Within HSE06, BaIrNiAs2 (I-4m2) is found to have a minimum optical phonon frequency ω_min at the Γ point (imaginary modes negative) of 51.10 cm⁻¹.
Lu3 O4 S3 Sc1 (Amm2) was studied in r2SCAN, where its minimum optical phonon frequency ω_min at the Γ point (imaginary modes negative) equals 73.32 cm⁻¹, its average electronic part of the relative permittivity equals 6.054 and its polarization-averaged long-wavelength refractive index equals 2.461.
Ag3 Ba1 Sc2 (P4/mmm) was studied in PBEsol, where its minimum optical phonon frequency ω_min at the Γ point (imaginary modes negative) equals 55.61 cm⁻¹.
Within SevenNet-l3i5 (machine-learned potential), CuSnCl6 (R-3) is found to have a minimum optical phonon frequency ω_min at the Γ point (imaginary modes negative) of 79.78 cm⁻¹.
Within PBEsol, Al1 N2 Sc1 (R-3m) (at a pressure of 10 GPa) is found to have a minimum optical phonon frequency ω_min at the Γ point (imaginary modes negative) of 239.6 cm⁻¹, a κl,avg (300 K) of 40.05 W/(m K), a basal-plane (⊥ c) lattice thermal conductivity at T = 300 K of 40.51 W/(m K), a c-axis lattice thermal conductivity at 300 K of 39.12 W/(m K) and an isotropic average of the lattice thermal conductivity tensor at 300 K in the absence of isotopic disorder of 40.06 W/(m K).
Within PBEsol, Ga1 In1 K2 S4 (I-4) is found to have a minimum optical phonon frequency ω_min at the Γ point (imaginary modes negative) of 56.50 cm⁻¹, an average electronic part of the relative permittivity of 4.678, a polarization-averaged long-wavelength refractive index of 2.163 and a linear birefringence (e-ray index minus o-ray index) of -0.081.
Within PBEsol, N1 Na1 O2 (C2) is found to have a minimum optical phonon frequency ω_min at the Γ point (imaginary modes negative) of 47.49 cm⁻¹.
B6 Ge1 (R-3m) was studied in HSE06, where its minimum optical phonon frequency ω_min at the Γ point (imaginary modes negative) equals 155.6 cm⁻¹.